Computed values

SnGe3Si6 (I-4m2) was studied in DFT (PBEsol), where its elastic constant C33 equals 131.7 GPa, its elastic constant C44 equals 62.88 GPa, its Poisson's ratio (Hill average) equals 0.227, its Vickers hardness (empirical estimate) equals 7.942 GPa, its longitudinal speed of sound in a polycrystal equals 6.256 km/s and its transverse speed of sound in a polycrystal equals 3.717 km/s.
Ge1 S2 Sc4 Si1 (#119) was studied in DFT (PBEsol), where its elastic constant C33 equals 222.5 GPa, its elastic constant C44 equals 34.60 GPa, its Poisson's ratio (Hill average) equals 0.254, its longitudinal speed of sound in a polycrystal equals 6.560 km/s, its transverse speed of sound in a polycrystal equals 3.768 km/s and its elastic Debye temperature equals 470.9 K.
B1 Ni4 P1 (#123) was studied in DFT (PBEsol), where its elastic constant C33 equals 308.6 GPa, its elastic constant C44 equals 59.01 GPa, its Drude plasma energy (mean over directions) equals 5.960 eV, its Drude plasma energy (in the basal plane) equals 5.353 eV, its Drude plasma energy (along c) equals 7.018 eV and its resistivity times mean free path, ρλ (mean over directions) equals 8.084 10⁻¹⁶ Ω m².
Al3 Ca1 Ir2 (#123) was studied in HISS, where its elastic constant C33 equals 202.0 GPa, its elastic constant C44 equals 94.35 GPa, its Poisson's ratio (Hill average) equals 0.203, its longitudinal speed of sound in a polycrystal equals 5.546 km/s, its transverse speed of sound in a polycrystal equals 3.385 km/s and its elastic Debye temperature equals 439.4 K.